theta-Al2O3 in C2/m (+1.6% biaxial strain in the (001) plane) was studied in DFT (PBEsol), where its electron band mass equals 0.36 m_0. Within DFT (PBEsol), ZnWO3 in R-3c (+0.5% uniaxial strain along [11-20]) is found to have a N(E) within ~0.2 eV of EF of 0.409 states/eV per atom, a strain energy of 0.182 meV per atom and a uniaxial stress (+ tensile, − compressive) of 1.245 GPa. PtFeNi6 in Cmmm was studied in DFT (r2SCAN), where its formation energy from the elements equals -0.09 eV/atom. Within PET-OMat-S (machine-learned potential), CoCuIn2 in P-6m2 (at 6 GPa) is found to have an atomic volume of 16.2 Å³/atom. In experiments on unstrained Cu2O (cuprite, Pn-3m), the band gap is 2.0 eV. cuprite (Cu2O) (+2.4% biaxial strain in the (001) plane, other dimensions held) was studied in GW (G0W0@PBE), where its calculated minimum direct band gap equals 1.251 eV. CdCrO4 in I41/amd was studied in MACE-MPA-0 (machine-learned potential) (remark: without LO-TO splitting), where its maximum zone-center phonon frequency (no LO-TO splitting) equals 883 cm⁻¹. Fe2PtNi in P2/m was studied in DFT (r2SCAN) (remark: doubtful: it includes the strain energy of another functional's geometry), where its formation energy from the elements equals -0.12 eV/atom. Within DFT (LDA), a 2D slab of VS2 (-1.5% uniaxial strain in its plane, at right angles to a shortest lattice vector) is found to have an electron work function of 6.12 eV.